A neutral selenium antisite on the tellurium site in Cd₂SeTe (R3m) (in-plane biaxial strain of -1.2%, (0001) orientation (pseudocubic {111}), 28-atom simulation cell, elemental phases as reference) was studied in LAK (remark: doubtful: it includes the strain energy of another functional's geometry), where its formation enthalpy equals -0.6 eV.